DFT results

With HSE06-D3(BJ) on r2SCAN+rVV10 geometries, we obtain for a bilayer of α-In2Se3 (fourfold side down) midway between AbBcA BaAcB and AbBcA CbBaC stacking (stacking written from the bottom layer up, anion sites capitalized) (remark: not checked against measurements; a layer's own planes slip at some shifts, so it may keep its form only by symmetry; sensitive to the layer spacing, which this method didn't relax) an energy relative to AbBcA BaAcB stacking of 31.46 meV per unit cell. With B2GP-PLYP-D3(BJ)//ωB97X-D3(BJ), we obtain for NiH⁻ formation by electron attachment to gas-phase NiHBr with loss of a neutral bromine atom (remark: not checked against measurements; a ground state's spin is unsure) an E_th (thermochemical, 0 K) of 2.84 eV. With HSE06 on r2SCAN+rVV10 geometries, we obtain for ZrO2 with the monoclinic P21/c structure, Mg acceptors on 3.12% of the cation sublattice, O-site vacancies (1.56%) providing charge compensation (0 GPa, Zr31MgO63 quasirandom supercell, single configuration) (remark: not checked against measurements) a total energy difference with respect to the polar Pca2_1 polymorph of -62.5 meV per formula unit. With optB88-vdW on rev-vdW-DF2 geometries, we obtain for an ordered monolayer of the carboxylic acid C19H38O2 (R-COOH → RCOO* + ½ H2, R = octadecyl) on unmodified molybdenum (110) (coverage 4.09 molecules nm⁻², 2 per surface cell) (remark: not checked against measurements; noisy by about 0.05 eV) a work function Φ of the uncoated substrate of 4.85 eV. Calculations on an S atom (in C7H12HfNS; bonded to H and Hf; accepting an H bond from O, donating an H bond to O) of the adsorbed product of the step O-Hf(C5H5)(NMe2)2* + H2S → O-Hf(C5H5)(NMe2)(SH)* + HNMe2 (earlier: HfCp(NMe2)3 binds at O-H and loses NMe2 as HNMe2) on α-cristobalite SiO2 (101) with silanol number α_OH = 4.9 nm⁻² (single silanols) (surface concentration Γ = 0.61 nm⁻²) with r2SCAN ΔSCF on r2SCAN+rVV10 geometries (remark: its lab check passed, but had no case like this; the product may have lower forms) yield a binding energy E_b of the sulfur 2p3/2 level with respect to the vacuum level of the surface without adsorbates (calibrated to one measured line) of 167.86 eV. Calculations on an unsupported 6-cation-layer (001) slab cleaved from ferroelectric o-HfO2 (Pca21) (P ∥ c, F⁻(ads) on the P+ face and substitutional F_O on the P− face, 1 of each per 26 Å² cell) with r2SCAN+rVV10 (remark: not checked against measurements) yield an average bond length of 2-fold coordinated F at the positive polar surface of 2.24 Å, an average Bader charge of F_2c on the P+ surface of -0.78 e, an average bond length of 2-fold coordinated O at the positive polar surface of 2.01 Å, an average Bader charge of O_2c on the P+ surface of -1.29 e, an average bond length of 3-fold coordinated O at the positive polar surface of 2.16 Å and an average Bader charge of O_3c on the P+ surface of -1.25 e. With r2SCAN, we obtain for Al_Si at the 90° Shockley partial in elemental silicon [Fd-3m] (Burgers vector 1/6⟨112⟩, line along ⟨110⟩, glide plane (111), core structure: glide set, with the double-period reconstruction, one defect per 15.4 Å of line) (remark: this method missed its lab check) a defect–dislocation binding energy for q = -1, positive for attraction of 0.49 eV. Calculations on ZnCl2 adsorbed on hydroxylated bixbyite In2O3(111), with 3.4 bridging OH per nm² (coverage 0.56 per nm², intact) with rev-vdW-DF2//r2SCAN+rVV10 (remark: not checked against measurements; a bond of the surface opens) yield a binding energy to the surface (negative if bound) of -1.93 eV. With r2SCAN, we obtain for Bi on Zr's site in monoclinic ZrO2 [P21/c] (charge +1, atom: Zr with 7 O at 2.05 to 2.30 Å, 3.5 Å from the defect) a net Bader charge on Zr in the ground state of 2.67 e and a shift in the QTAIM atomic charge of Zr from its value in the defect-free crystal of 0.01 e. Calculations on the Σ3 (110)/(114)[1-10] ATGB in CsCl-type IrAl with r2SCAN + Landauer transport (remark: this method missed its lab check on pure metals' clean boundaries; may not be converged) yield a specific resistance of 10.3 fΩ m², an average probability that an electron coming from the (110) grain is reflected of 76.0 %, an average probability that an electron coming from the (114) grain is reflected of 76.5 % and a Landauer conductance per unit area of 0.07389 ×10¹⁵ S/m². With optB88-vdW//rev-vdW-DF2, we obtain for Al(Me-amd)Cl adsorbed on Al/Co-terminated CoAl(110) (Me-amd: N,N'-dimethylacetamidinate) (remark: the same calculation in rev-vdW-DF2 missed its lab check) a ΔE_f (vs. Al(s), CH4(g), NH3(g), HCl(g), H2(g)) of -0.02 eV. Calculations on Al(SiH3)⁻ formation by electron attachment to gas-phase AlH(SiH3) with loss of a neutral hydrogen atom with CCSD(T)//ωB97X-D3(BJ) (remark: not checked against measurements) yield an E_th (thermochemical, 0 K) of 1.43 eV. Calculations on the gas-phase reaction S(OEt)2 → S(OH)(OEt) + C2H4 with r2SCAN-D4//PBE0-D3(BJ) (remark: not checked against measurements) yield a ΔH_298K for the reaction of 78.0 kJ/mol. With r2SCAN+rVV10, we obtain for the reaction Si-H + HCl → Si-Cl + H2 of one molecule with one Si-H bond in amorphous hydrogenated silicon carbonitride (a-SiCN:H) containing 39 at.% hydrogen (Si36N22C28H54 model) (r(Si–H) = 1.5 Å, one bond selected for low E_TS, attacked Si CN = 1 (H) + 2 (N) + 1 (C), leaving H CN = 1 (Si)) (remark: the glass is a bond-switching model) a ΔE_ZPE (free gas + empty glass → pre-reactive complex) of 0.06 eV, a zero-point correction to E_TS, with the free gas and the empty glass as reference of 0.01 eV and a ZPVE correction to the reaction energy (free molecule and guest-free glass as reactants, by-product released to the gas phase) of -0.10 eV. With r2SCAN+rVV10, we obtain for lone Ru adatom on a suspended 1T-PtSe2 sheet, one layer thick, with a single Pt vacancy (as adsorbed, bottom-side approach) (remark: this method missed its lab check) an out-of-plane position relative to the sheet centre plane of 0.18 Å. Calculations on an O atom (neighbours Ga at 1.83 Å (which has 4 O), Zn at 1.98 Å (4 O), In at 2.09 Å (5 O)) in reduced-density amorphous InGaZnO4 (ρ = 4.75 g cm⁻³) (pristine structure from quench run 7) with r2SCAN ΔSCF (remark: not checked against measurements; a learned potential made the glass) yield a ΔE_B(O 1s) with respect to the pristine-film O average of -0.07 eV. With r2SCAN+rVV10, we obtain for H-covered Cu(111) at a coverage of 4.6 H atoms/nm², starting from the clean surface (lateral cell area of 0.66 nm²) (remark: from a provisional projection) a mean H-Cu ICOHP (added H bonded to 3 Cu, in an hcp hollow) of -1.30 eV and a mean H-Cu bond order ICOBI (added H bonded to 3 Cu, in an hcp hollow) of 0.17. Calculations on the reaction Si-H + H2O → Si-OH + H2 of one molecule with one Si-H bond in amorphous hydrogenated silicon carbonitride (a-SiCN:H) containing 21 at.% hydrogen (Si46N32C26H28 model) (H bound to 1 Si is displaced from Si with 1 H and 3 N ligands, at a single representative 1.46 Å bond) with rev-vdW-DF2 on r2SCAN+rVV10 geometries (remark: not checked against measurements; the glass is a bond-switching model; other bonds change too; this glass's gap and easiest reactions may be those of defects) yield an energy of the unreacted molecule adjacent to the bond vs. the isolated molecule and guest-free glass of -0.23 eV. Calculations on one H2O molecule in amorphous silicon nitride with 20 at.% incorporated H (SiN:H, simulated as Si44N62H26) (at rest in the lowest-energy site of one cell, centered 2.06 Å from the nearest atom of the pristine glass, shortest H–H contact 1.69 Å) with r2SCAN+rVV10 (remark: the glass is a bond-switching model; for the intact gas, which may also react with the glass) yield a harmonic wavenumber ν̃ of the highest-frequency guest mode in a rigid glass matrix of 3670 cm⁻¹, a 2nd highest harmonic vibrational wavenumber of the guest in the rigid glass of 3140 cm⁻¹, a 3rd highest harmonic normal-mode frequency of the gas species with the glass network fixed of 1610 cm⁻¹, a rigid-host harmonic frequency ω of guest mode 4 (in descending order of frequency) of 850 cm⁻¹, a rigid-host harmonic frequency ω of guest mode 5 (in descending order of frequency) of 630 cm⁻¹ and a rigid-host harmonic frequency ω of guest mode 6 (in descending order of frequency) of 460 cm⁻¹. With PBEsol on rescaled r2SCAN geometries, we obtain for a free-standing (100) nanofilm (thickness 1.16 nm) of iridium [Fm-3m] (6 layers of atoms, upper face decorated with ordered chlorine adatoms at an areal density of 6.7 nm⁻²) (remark: not checked against measurements) a chlorine adsorption energy ΔE_ads per adatom (referenced to ½ Cl2, negative if favorable, without zero-point correction) of -2.06 eV. With r2SCAN+rVV10, we obtain for the reaction [C2H5O]* + Mo(cht)(CO)3 → [C2H5O]Mo(cht)(CO)2* + CO (Mo(cht)(CO)3 = tricarbonyl(cycloheptatriene)molybdenum) at a full inhibitor layer of ethanol (bound by EtOH + OH* → C2H5O* + H2O; 5.4 per nm²) on a-Al2O3 with a surface OH coverage of 7.2 per nm² (lateral cell area: 1.11 nm²) (remark: not checked against measurements; a spectator ligand has slipped on or left its metal; an unconfirmed saddle; one patch of a glass that a learned potential made; the slab has a lower form) a transition-state energy relative to the separated reactants of 1.77 eV and an activation barrier relative to the adsorbed state of 2.45 eV. With optB88-vdW//r2SCAN+rVV10, we obtain for the reaction [C2H3O2]* + MoCp2H2 → H* + [C2H3O2]MoH(C5H5)2* (MoCp2H2 = bis(cyclopentadienyl)dihydridomolybdenum) at a full inhibitor layer of acetic acid (bound by AcOH → C2H3O2* + ½ H2; 5.6 per nm²) on bare TiN(100) surface (lateral cell area: 1.78 nm²) (remark: not checked against measurements) an E(adsorbed products) − E(separated reactants) of 1.50 eV. Calculations on the gas-phase dissociative electron attachment e⁻ + AsH2(NHtBu) → AsH(NHtBu)⁻ + H with r2SCAN-D4//ωB97X-D3(BJ) (remark: not checked against measurements) yield an E_th (thermochemical, 0 K) of 1.93 eV. Calculations on the four-layer ABC-stacked (cubic) inclusion on (0001) in carborundum [P6_3mc] (both interfaces combined) with r2SCAN (remark: not checked against measurements) yield a planar fault energy of -69.9 mJ/m² and an unrelaxed fault energy of -66.2 mJ/m². With ωB97X-D3(BJ), we obtain for gaseous GeH2(CF3) (name: dihydrido(trifluoromethyl)germanium) a ZPE correction of 0.772 eV, a lowest harmonic vibrational frequency of 111 cm⁻¹ and an ω_max (harmonic) of 2184 cm⁻¹. With r2SCAN ΔSCF on HSE06 geometries, we obtain for an O atom (bonded to 1 H at 0.97 Å, 1 Al at 1.88 Å and 1 Zn at 1.92 Å; bonded to the added H; 0.3 Å into the amorphous Al2O3 from the interface) at an O vacancy with added 2 H (charge +4; 0.3 Å into the amorphous InGaZn4O7 from the interface) in a stack of a-Al2O3/a-InGaZn4O7 stack (remark: atoms' shifts narrowly missed their lab check; one small model of the interface; includes a wider rearrangement of the stack; atoms move off their sites; the passivant doesn't stay bonded at the defect; includes this model's interface dipole) an E_B − ⟨E_B⟩ for O 1s (average taken inside the amorphous InGaZn4O7 without the defect) of 2.96 eV. With PBEsol, we obtain for Te-substituted anatase TiO2 (4 Te on Ti sites per 8 formula units) (single SQS, zero stress, space group P1, ideal anatase axes with a ≤ b, single domain at 0 K and constant strain) (remark: the same calculation in r2SCAN+rVV10 missed its lab check; the anatase cell is partly reconstructed; functionals give different forms of the anatase cell; the cell is polar, so this may be a frozen ferroelectric's response) a lowest eigenvalue of ε(0) of 22.4, an intermediate principal static relative permittivity of 26.0 and a maximum principal static relative permittivity of 46.3. With ωB97M-V//r2SCAN+rVV10 with a CCSD(T) cluster correction, we obtain for the reaction N-SiHCl2* + NH3 → N-SiHCl(NH2)* + HCl (co-reactant's ligand exchange; following N-H* + SiHCl3 → N-SiHCl2* + HCl; the grafted Si is bonded to one NH of the surface) on β-Si3N4 (0001) surface with NH2 and NH densities of 6.0 and 6.0 nm⁻², respectively (1.50 nm² slab cell) (remark: r2SCAN+rVV10 missed its lab check on barriers) an E_a from the adsorbed state of 0.52 eV, a transition-state energy relative to the separated reactants of 0.18 eV and a maximum uphill energy along the full pathway through desorption, from any state to any later one of 0.77 eV. Calculations on the gas-phase reaction Ni(acac)2 + NH3 → Ni(NH2)(acac) + Hacac (acac: acetylacetonato) with ωB97M(2)//PBE0-D3(BJ) (remark: not checked against measurements; a ground state's spin is unsure) yield a ΔH_298K for the reaction of 158.2 kJ/mol. Calculations on an unsupported (-101) nanosheet comprising 8 cationic layers of m-Hf0.5Zr0.5O2 (P21/c) (alternating Hf/Zr layers, coverage of 5 H2O per 35 Å² surface cell on each side) with r2SCAN+rVV10 (remark: not checked against measurements; some molecules are loosely bound and turn easily; sensitive to the arrangement of H; the k-mesh can miss a band edge) yield an electron affinity from the bulk CBM, averaged over both surfaces of 2.01 eV. Calculations on vacancy-assisted tin migration in AlTiN2 [I4_1/amd] (ordered compound, not a random alloy, X_N–V_N pair (X = migrating atom)) with PBEsol on r2SCAN geometries (remark: the same calculation in r2SCAN missed its lab check; diffusion in real samples may be far faster) yield an activation energy of diffusion with equilibrium vacancies, referenced to N2 of 5.96 eV. With r2SCAN, we obtain for an H atom (neighbours In at 1.85 Å (which has 3 O), In at 1.95 Å (4 O); nearest O at 2.51 and 2.51 Å) at an O vacancy holding two H (charge 0; as two H on metals; the missing O was bonded to 3 In; nearest metals In at 1.7 Å, In at 2.3 Å, In at 2.3 Å, In at 3.1 Å and In at 3.6 Å) in amorphous In-Ga-Zn oxide (In:Ga:Zn = 10:1:1) (remark: such values missed their lab check, which had only other elements; a learned potential made the glass) an electric quadrupole coupling constant C_Q of the ²H nucleus of 0.048 MHz and an EFG asymmetry parameter η of 0.23.